Calculated properties

Dion–Jacobson layered perovskite RbCa₂Ta₃O₁₀ was studied in DFT-r2SCAN, where its calculated least direct gap with spin-orbit coupling equals 3.03 eV.

trigonal RaCoIO₆ in P312, #149 was studied in DFT-r2SCAN, where its calculated least direct gap with spin-orbit coupling equals 2.02 eV.

monoclinic K₃TlY₂O₆ in C2/m, #12 was studied in DFT-r2SCAN, where its calculated least direct gap with spin-orbit coupling equals 2.63 eV.

Within r²SCAN+rVV10, orthorhombic BaHgSnSe₄ in Ama2, #40 is found to have a calculated least direct gap with spin-orbit coupling of 1.80 eV.

monoclinic ThP₂N₄ in C2, #5 was studied in DFT-r2SCAN, where its calculated least direct gap with spin-orbit coupling equals 2.47 eV.

monoclinic RbPbVS₄ in P2₁/m, #11 was studied in r²SCAN+rVV10, where its calculated least direct gap with spin-orbit coupling equals 1.74 eV.

Within DFT-r2SCAN, tetragonal KTl₂Zn₂F₇ in I4/mmm, #139 is found to have a calculated least direct gap with spin-orbit coupling of 4.12 eV.

Within r²SCAN+rVV10, RbCeAuSe3 in Cmcm is found to have a calculated least direct gap with spin-orbit coupling of 0.63 eV.